DFT results

## Al(CH3)3 adsorbed on Mo(321) already carrying 3.6 N(CH3)2 adsorbates per square nanometre, 1.11 nm² of surface per periodic cell
rev-vdW-DF2 results
remark: the layer rearranges into a higher form than its reference, and a lower one may exist; an adsorbed state may be short-lived; it may split as it lands
d(Al_ads–Mo_surf), shortest: 2.73 Å
d(C_ads–Mo_surf), shortest: 2.28 Å
d(H_ads–Mo_surf), shortest: 2.12 Å
longest intra-adsorbate Al-C bond length: 2.24 Å